Calculated properties

Compound  Symmetry  Case  Theory  Remark  Result
MoSi2-type Au2Al  I4/mmm  Ag substituting for Al, 1 in 9  DFT-LDA  -  DOS near EF (about ±0.4 eV) 0.254 states/eV per atom
Hg3Zn4Te7  Cm, monoclinic  Ga-on-Zn substitution (site 3 of 4), doped with 25% gallium  r2SCAN meta-GGA  -  a-axis lattice constant 19.61 angstrom; cell parameter along the b axis 4.506 angstrom; lattice constant c 11.02 angstrom; mean distance between the dopant and its 4 nearest neighbours 2.725 angstrom; change in average atomic volume 2.902 %
PbHfO3  P21/m  (010) surface, 8.6 Å film  LAK  doubtful: it includes the strain energy of another functional's geometry  surface energy 0.8 J/m²
InSb-IV  Cmcm, orthorhombic  P-on-Sb substitution (6-fold site), 1 out of 12  r2SCAN meta-GGA  -  ΔE_sub 0.3 eV
ordered Mo0.5W0.5O3  P4mm, tetragonal  -  TPSS  doubtful: the gap is so narrow that the bands may be inverted  directional harmonic mean hole mass ⟨1/mh*⟩⁻¹ 1.640 m_e
MnB2TiO6  R-3, rhombohedral  neutral Ti antisite on the Mn site, 40-atom supercell, referenced to the pure elements  r2SCAN meta-GGA  doubtful: the run may have ended in a false, metastable or unconverged electronic or spin state  formation energy -1.3 eV
Ta3TiC4  R-3m  (11-20) surface, 4.7 Å film  r2SCAN meta-GGA  -  workfunction 4.0 eV
Hf6RuGa2  P-62m, hexagonal  neutral Hf monovacancy (14-fold site), 27-atom supercell, referenced to the pure elements  PET-OMAD-S (machine-learned potential)  -  formation energy 2.4 eV
V3Au2  I4/mmm, tetragonal  -  PET-MAD-S 1.6 (machine-learned potential)  without LO-TO splitting  highest optical phonon frequency at Γ 319 cm-1
Ag2SiSTe2  Cmc21  -  r2SCAN meta-GGA  -  calculated E_gap 0.8 eV
La2PtGa  P21/m  neutral N interstitial, 32-atom cell, from the pure elements  SG4  doubtful: it includes the strain energy of another functional's geometry  formation energy -1.5 eV
Ni3CuAl4  Pmmm, orthorhombic  Ge-on-Al substitution (next to 8 Ni), 1 out of 16  DFT (PBEsol)  -  DOS near EF (about ±0.4 eV) 0.330 states/eV per atom
Sr3PdSn3Bi2  P-62m, hexagonal  -  DFT (PBEsol)  -  E_form -0.7 eV per atom
WInO4(010) surface  P2_1/c, monoclinic  7.2 Å slab  HSE06 hybrid DFT  -  calculated E_gap 0.0 eV
BaAg2Al2(100) surface  I4/mmm, tetragonal  6.7 Å slab  DFT-LDA  -  workfunction 2.8 eV
L12 TaCo3  -  As-on-Co substitution, 1 out of 24  r2SCAN meta-GGA  -  ΔE_sub -0.2 eV
SrScAs  P4/nmm  -  PET-OMAD-S (machine-learned potential)  doubtful: it relaxed to a cell whose proportions differ from the given one's by over 8%  volume 27 Å^3/atom
In2Al5P2As5  Cm, monoclinic  neutral P monovacancy (next to 4 Al), supercell of 42 atoms  DFT-LDA  doubtful  total spin magnetic moment of the cell 0.493 Bohr magnetons; highest spin magnetic moment among all atomic sites 0.033 Bohr magnetons
Hg2Zn5S6Te  R3m  Br substituting for S (site 2 of 6), 1 in 18  HSE06 hybrid DFT  doubtful  total spin magnetic moment of the cell 0.500 Bohr magnetons; highest spin magnetic moment among all atomic sites 0.038 Bohr magnetons
LaCe3Co2Ni2N2  Fmmm, orthorhombic  -  DFT (PBEsol)  -  Ce–neighbour distance averaged over the 2 closest atoms 2.419 angstrom
URuB4(010) surface  Cmmm, orthorhombic  14.0 Å slab  DFT (PBEsol)  -  surface energy 3.2 J/m²
V2CdCl6  C2/m, monoclinic  ultrathin sheet, 2 monolayers  r2SCAN+rVV10  not the ground state  electron affinity (EA) 3.2 eV
Ag2CuTaTe4  P-42m, tetragonal  Zn-on-Cu substitution, 1 out of 4  HSE06 hybrid DFT  -  calculated widest DOS gap near the Fermi level EF 0.972 eV; calculated energy of the lowest unoccupied state relative to the highest occupied state 0.470 eV; total spin magnetic moment of the cell 1 Bohr magnetons; highest spin magnetic moment among all atomic sites 0.371 Bohr magnetons
Pd8Si2P(110) surface  C2/m, monoclinic  7.7 Å slab  r2SCAN meta-GGA  -  mean nearest-neighbor separation 2.354 angstrom; z_max − z_min of the slab's atomic positions 7.219 angstrom; shortest interatomic distance d_min 2.316 angstrom